With PBE+D3(BJ), we obtain for BiSb3SSe5 (No. 8) a mean atomic volume of 26.3 Å^3/atom.
With PBEsol+D3(BJ), we obtain for a (11-20) slab of SnSi2CGe2 (No. 156) (7.6 Å film) an EA of 4.65 eV.